HSE06 + SOC gives holes in tetragonal LaOF a Seebeck coefficient at 900 K and a carrier concentration of 1e+18 cm⁻³ of 858 μV/K, a Seebeck coefficient at 900 K and a carrier concentration of 1e+19 cm⁻³ of 659 μV/K, a Seebeck coefficient at 900 K and a carrier concentration of 1e+20 cm⁻³ of 461 μV/K and a Seebeck coefficient at 900 K and a carrier concentration of 1e+21 cm⁻³ of 262 μV/K.
HSE06 + SOC gives holes in Cs2NaAsO4 (P2_1/m, No. 11) (remark: The holes are so heavy that they may hop rather than move in bands, which the calculation assumes) a Seebeck coefficient at 900 K and a carrier concentration of 1e+18 cm⁻³ of 881 μV/K, a Seebeck coefficient at 900 K and a carrier concentration of 1e+19 cm⁻³ of 683 μV/K, a Seebeck coefficient at 900 K and a carrier concentration of 1e+20 cm⁻³ of 485 μV/K and a Seebeck coefficient at 900 K and a carrier concentration of 1e+21 cm⁻³ of 287 μV/K.
r2SCAN + SOC gives electrons in La2Ti2O5Se2 (C2/m, No. 12) (remark: The undoped crystal's own electrons and holes change the coefficient by 10 μV/K or more up to 10¹⁹ per cm³ at 900 K, and the second set's often at heavier doping and lower temperature too. Those values hang on the gap, and on giving electrons and holes the same relaxation time. r2SCAN usually makes a gap too narrow. HSE06 gives these bands a gap of 1.50 eV) a Seebeck coefficient at 900 K and a carrier concentration of 1e+18 cm⁻³ of -90 μV/K, a Seebeck coefficient at 900 K and a carrier concentration of 1e+19 cm⁻³ of -472 μV/K, a Seebeck coefficient at 900 K and a carrier concentration of 1e+20 cm⁻³ of -307 μV/K and a Seebeck coefficient at 900 K and a carrier concentration of 1e+21 cm⁻³ of -141 μV/K.
HSE06 + SOC predicts that electrons in LaInWO6 (P-31c) has a Seebeck coefficient at 900 K and a carrier concentration of 1e+18 cm⁻³ of -661 μV/K, a Seebeck coefficient at 900 K and a carrier concentration of 1e+19 cm⁻³ of -463 μV/K, a Seebeck coefficient at 900 K and a carrier concentration of 1e+20 cm⁻³ of -272 μV/K and a Seebeck coefficient at 900 K and a carrier concentration of 1e+21 cm⁻³ of -113 μV/K.
HSE06 + SOC predicts that electrons in K2Li(NH2)3 (P4_2/m, No. 84) has a Seebeck coefficient at 900 K and a carrier concentration of 1e+18 cm⁻³ of -555 μV/K, a Seebeck coefficient at 900 K and a carrier concentration of 1e+19 cm⁻³ of -358 μV/K and a Seebeck coefficient at 900 K and a carrier concentration of 1e+20 cm⁻³ of -174 μV/K.
r2SCAN + SOC predicts that electrons in MgGa2SnN4 (I-42m) has a Seebeck coefficient at 900 K and a carrier concentration of 1e+18 cm⁻³ of -411 μV/K, a Seebeck coefficient at 900 K and a carrier concentration of 1e+19 cm⁻³ of -221 μV/K and a Seebeck coefficient at 900 K and a carrier concentration of 1e+20 cm⁻³ of -80 μV/K.
r2SCAN + SOC gives holes in C2H2BrN3Zn (P21/c) (remark: The holes are so heavy that they may hop rather than move in bands, which the calculation assumes) a Seebeck coefficient at 900 K and a carrier concentration of 1e+18 cm⁻³ of 824 μV/K, a Seebeck coefficient at 900 K and a carrier concentration of 1e+19 cm⁻³ of 626 μV/K, a Seebeck coefficient at 900 K and a carrier concentration of 1e+20 cm⁻³ of 427 μV/K and a Seebeck coefficient at 900 K and a carrier concentration of 1e+21 cm⁻³ of 227 μV/K.
HSE06 + SOC predicts that holes in Ba3Sr3As4P2 (P-62m, No. 189) has a Seebeck coefficient at 900 K and a carrier concentration of 1e+18 cm⁻³ of 321 μV/K, a Seebeck coefficient at 900 K and a carrier concentration of 1e+19 cm⁻³ of 430 μV/K, a Seebeck coefficient at 900 K and a carrier concentration of 1e+20 cm⁻³ of 247 μV/K and a Seebeck coefficient at 900 K and a carrier concentration of 1e+21 cm⁻³ of 96 μV/K.
HSE06 + SOC gives electrons in ScNbSi2O8 (I-4m2) a Seebeck coefficient at 900 K and a carrier concentration of 1e+18 cm⁻³ of -806 μV/K, a Seebeck coefficient at 900 K and a carrier concentration of 1e+19 cm⁻³ of -608 μV/K, a Seebeck coefficient at 900 K and a carrier concentration of 1e+20 cm⁻³ of -410 μV/K and a Seebeck coefficient at 900 K and a carrier concentration of 1e+21 cm⁻³ of -212 μV/K.
HSE06 + SOC gives electrons in Cd3BeS4 (I-42m, No. 121) a Seebeck coefficient at 900 K and a carrier concentration of 1e+18 cm⁻³ of -441 μV/K, a Seebeck coefficient at 900 K and a carrier concentration of 1e+19 cm⁻³ of -249 μV/K and a Seebeck coefficient at 900 K and a carrier concentration of 1e+20 cm⁻³ of -93 μV/K.
HSE06 + SOC predicts that electrons in K2AgBi (Cmcm, No. 63) has a Seebeck coefficient at 900 K and a carrier concentration of 1e+18 cm⁻³ of -462 μV/K, a Seebeck coefficient at 900 K and a carrier concentration of 1e+19 cm⁻³ of -278 μV/K and a Seebeck coefficient at 900 K and a carrier concentration of 1e+20 cm⁻³ of -154 μV/K.
r2SCAN + SOC predicts that electrons in Ag2CdSnS4 (Pmn2_1, No. 31) (remark: The undoped crystal's own electrons and holes change the coefficient by 10 μV/K or more up to 10¹⁸ per cm³ at 900 K, and the second set's often at heavier doping and lower temperature too. Those values hang on the gap, and on giving electrons and holes the same relaxation time. r2SCAN usually makes a gap too narrow. HSE06 gives these bands a gap of 1.41 eV) has a Seebeck coefficient at 900 K and a carrier concentration of 1e+18 cm⁻³ of -372 μV/K, a Seebeck coefficient at 900 K and a carrier concentration of 1e+19 cm⁻³ of -215 μV/K and a Seebeck coefficient at 900 K and a carrier concentration of 1e+20 cm⁻³ of -81 μV/K.